FeCo₃Ge in Cmcm, (001) slab, 5.9 Å thick film | DFT-PBEsol | γ_surf 2.14 J/m2
Mg2ScPd2 in P-3m1, (11-20) surface, 9.0 Å film | HISS (remark: doubtful: it includes the strain energy of another functional's geometry) | γ_surf 1.09 J/m2
CaMg₅La₄ in P4/mmm, (101) slab, 15.4 Å thick film | HSE03 (remark: doubtful: it includes the strain energy of another functional's geometry) | γ_surf 0.85 J/m2
Co₂Ni₂InSb in P6̄m2, (112̄0) slab, 4.2 Å thick film | DFT-PBEsol (remark: not the ground state) | γ_surf 1.15 J/m2
Ti₅NiGa₄ in P4/mmm, (110) slab, 5.9 Å thick film | MACE-MPA-0 (machine-learned potential) | γ_surf 1.56 J/m2
Ag₂Zn₂TeO₆ in C2/m, (010) slab, 13.8 Å thick film | MACE-MPA-0 (machine-learned potential) | γ_surf 0.49 J/m2
CoPt₂ in Cmcm, (001) slab, 7.6 Å thick film | MEAM (force field) | γ_surf 2.33 J/m2
Pd₄Au₄Bi in I4/mmm, (110) slab, 12.3 Å thick film | DFT-r2SCAN | γ_surf 1.20 J/m2
ScAuAg in P4/nmm, (100) slab, 8.8 Å thick film | DFT-HSE06 (remark: doubtful: it includes the strain energy of another functional's geometry) | γ_surf 1.59 J/m2
TiNbCAs in P3̄m1, (112̄0) slab, 6.5 Å thick film | DFT-PBEsol | γ_surf 2.50 J/m2
Ni4ZnAl3 in P4/mmm, (110) surface, 8.1 Å film | DFT-r2SCAN | γ_surf 1.75 J/m2
dicobalt germanide (Co₂Ge) in P4/nmm, (001) slab, 5.8 Å thick film | rev-vdW-DF2 (remark: doubtful: it includes the strain energy of another functional's geometry) | γ_surf 1.34 J/m2
CaNi₃Sb₂ in C2/m, (100) slab, 14.2 Å thick film | PET-OMat-S (machine-learned potential) | γ_surf 0.96 J/m2
La₂FePdO₆ in R3̄, (112̄0) slab, 5.6 Å thick film | DFT-PBEsol (remark: not the ground state) | γ_surf 0.65 J/m2
Sr₂Pt₄Si₃ in I4̄m2, (100) slab, 4.1 Å thick film | r2SCAN+D3(BJ)-ATM (remark: doubtful: it includes the strain energy of another functional's geometry) | γ_surf 1.28 J/m2
Ba2GeO4 in I4/mmm, (001) surface, 6.5 Å film | DFT-PBEsol | γ_surf 0.36 J/m2
Pt₆Zn₈Al in R3̄, (0001) slab, 10.3 Å thick film | DFT-HSE06 (remark: doubtful: it includes the strain energy of another functional's geometry) | γ_surf 1.17 J/m2
InAl₃P₄ in Cm, (010) slab, 5.9 Å thick film | mBEEF (remark: doubtful: it includes the strain energy of another functional's geometry) | γ_surf 0.84 J/m2
Pt₄AgCu₅ in P4/mmm, (101) slab, 10.8 Å thick film | DFT-HSE06 (remark: doubtful: it includes the strain energy of another functional's geometry) | γ_surf 1.63 J/m2
In₂Al₃P₂As₃ in C2, (100) slab, 13.6 Å thick film | PET-OMAD-S (machine-learned potential) | γ_surf 1.00 J/m2
Sc3AgIn2 in P-3m1, (10-10) surface, 12.8 Å film | DFT (LDA) (remark: doubtful: it includes the strain energy of another functional's geometry) | γ_surf 1.36 J/m2
SrMgAg in Pnma, (001) surface, 8.8 Å film | DFT-r2SCAN | γ_surf 0.67 J/m2
Hf₅Ru₄Zn in P4/mmm, (101) slab, 12.6 Å thick film | rMS-RPBEl (remark: doubtful: it includes the strain energy of another functional's geometry) | γ_surf 2.72 J/m2
MgAcReO₆ in P312, (112̄0) slab, 7.9 Å thick film | DFT-HSE06 (remark: doubtful: it includes the strain energy of another functional's geometry) | γ_surf 0.86 J/m2